First-principles data

compound	case	theory	remark	¹¹⁵In quadrupolar coupling constant C_Q [MHz]	η_Q
amorphous InGaZnO₄ with a low mass density of 5.53 g cm⁻³	In atom (bonded to 6 O; 3.60 Å from the defect) at an O vacancy holding two H (charge 0; as two H on metals; the missing O was bonded to 3 In and 1 Ga; nearest metals Ga at 1.9 Å, In at 2.3 Å, In at 2.4 Å, In at 2.8 Å and In at 3.6 Å)	r2SCAN meta-GGA	such values missed their lab check, which had only other elements; a learned potential made the glass; includes a lasting rearrangement of the glass; the sign means little, as η is near 1	217	0.99